First-principles data

Ge dangling bond backed by two O and one Ge near the GeO2/Ge(001) interface (model 2), 1.1 Å into the amorphous GeO2 from interface 1, total charge 0, reaction: Ge-H + H′2 → Ge-H′ + HH′
functional: RPBE
remark: one path at one site in one model; not checked against measurements
energy of the initial state relative to the neutral passivated site alone and H2 in the gas: 0.38 eV
energy of the transition state relative to the neutral passivated site alone and H2 in the gas: 3.08 eV
energy of the final state relative to the neutral passivated site alone and H2 in the gas: 0.95 eV

an N dangling bond (backed by three Ga) near the interface of Al2SiO5 on GaN(0001), 1.1 Å into the GaN from interface 2, the N face, (000-1), of GaN against Al2SiO5, total charge 0, reaction: N-H + H′2 → N-H′ + HH′
functional: HISS
remark: one path at one site in one model; not checked against measurements
energy of the initial state relative to the neutral passivated site alone and H2 in the gas: 1.09 eV
energy of the transition state relative to the neutral passivated site alone and H2 in the gas: 2.75 eV
energy of the final state relative to the neutral passivated site alone and H2 in the gas: 1.09 eV

N dangling bond bonded to three Ga, close to the interface of SiO2 on polar Al0.25Ga0.75N faces, 1.0 Å into the Al0.25Ga0.75N from interface 2, the N face, (000-1), of Al0.25Ga0.75N against SiO2, total charge 0, reaction: N-H + H′2 → N-H′ + HH′
functional: r2SCAN
remark: one path at one site in one model; not checked against measurements
energy of the initial state relative to the neutral passivated site alone and H2 in the gas: -0.03 eV
energy of the transition state relative to the neutral passivated site alone and H2 in the gas: 3.38 eV
energy of the final state relative to the neutral passivated site alone and H2 in the gas: -0.03 eV

a Si dangling bond (backed by three Si) near the interface of HfO2 on Si(001), 0.6 Å into the Si from interface 1, the upper (001) face of Si against HfO2, total charge 0, reaction: Si-H + H′2 → Si-H′ + HH′
functional: HISS
remark: one path at one site in one model; an end point may not be fully relaxed; the same calculation in HSE06 missed its lab check
energy of the initial state relative to the neutral passivated site alone and H2 in the gas: 0.32 eV
energy of the final state relative to the neutral passivated site alone and H2 in the gas: 0.42 eV

N dangling bond (backed by two Si) near the interface of Si3N4 on the polar faces of Al0.25Ga0.75N, 2.4 Å into the amorphous Si3N4 from interface 2, the N face, (000-1), of Al0.25Ga0.75N against Si3N4, total charge 0, reaction: N-H + H′2 → N-H′ + HH′
functional: HISS
remark: one path at one site in one model; an end point may not be fully relaxed; not checked against measurements
energy of the initial state relative to the neutral passivated site alone and H2 in the gas: 0.33 eV

N dangling bond bonded to three Ga, close to the interface of SiO2 on polar GaN faces, 0.9 Å into the GaN from interface 2, the N face, (000-1), of GaN against SiO2, total charge 0, reaction: N-H + H′2 → N-H′ + HH′
functional: HISS
remark: one path at one site in one model; an end point may not be fully relaxed; not checked against measurements
energy of the initial state relative to the neutral passivated site alone and H2 in the gas: 0.01 eV
energy of the transition state relative to the neutral passivated site alone and H2 in the gas: 2.60 eV
energy of the final state relative to the neutral passivated site alone and H2 in the gas: 0.01 eV

SiO2 on a Si(001) substrate, Si dangling bond (backed by three Si, a centre of the Pb family) near the interface, 0.9 Å into the Si from interface 1, total charge 0, reaction: Si-H + H′2 → Si-H′ + HH′
functional: HSE06
remark: one path at one site in one model; this method missed its lab check
energy of the initial state relative to the neutral passivated site alone and H2 in the gas: 0.17 eV
energy of the transition state relative to the neutral passivated site alone and H2 in the gas: 2.83 eV
energy of the final state relative to the neutral passivated site alone and H2 in the gas: 0.30 eV